Crystal  Space group  Case  Method  Result
BaSr3CaO5  Cm  -  PBEsol  E_f -2.78 eV per atom
FrH2Pt  Cmcm, no. 63  -  HSEsol  lowest optical phonon frequency at Γ (imaginary shown as negative) 12.10 1/cm
HfRuPdGa  I-4m2  -  LDA  volume 15.0 Å^3/atom
chalcopyrite As2SiZn  I-42d, no. 122  2 GPa  B3PW91  volume 21.2 Å^3/atom